Computed values

nitrogen–iridium neutral-atom pair in isolation, lowest electronic state found, classical scattering, repulsive part of the potential, vs. center-of-mass energy by scalar-relativistic MP2 (remark: not checked against measurements; far from CCSD(T), as second order isn't enough) -> transport cross-section σ_tr at E = 100 eV 2.60 Å², transport cross-section σ_tr at E = 300 eV 1.67 Å², transport cross-section σ_tr at E = 1000 eV 0.881 Å², transport cross-section σ_tr at E = 3000 eV 0.422 Å²
NbCl5/C54-TiSi2(001), clean surface, undissociated, 0.64 molecules/nm² by r2SCAN+rVV10 (remark: not checked against measurements; the thin slab distorts; the surface is metastable, as it has a lower form) -> energy of adsorption, negative when adsorption is favorable -5.80 eV
the reaction CH3* + O* → CH2* + OH* on Pt(111) by harmonic transition-state theory on optB88-vdW//rev-vdW-DF2 (remark: the same calculation in rev-vdW-DF2 missed its lab check on barriers) -> log10 of the forward rate constant in s⁻¹ at 200 °C, per site at unit coverages -2.8, log10 of the forward rate constant in s⁻¹ at 300 °C, per site at unit coverages -0.2, log10 of the forward rate constant in s⁻¹ at 400 °C, per site at unit coverages 1.6, lg(k_rev/s⁻¹) at 300 °C, site-normalised, unit coverages 2.3
In3AlAs4 in P-43m, Zn on the Al site (Zn_Al), ordered alloy, at the chemical-potential limit that minimizes the defect formation energy, μ_Zn = -0.2 eV and μ_Al = -1.01 eV referenced to the elements by r2SCAN+rVV10 with HSE06 band edges + a hydrogenic model with r2SCAN's band mass (remark: not checked against measurements) -> energy of formation for net charge 0 with the electron chemical potential at the VBM 0.64 eV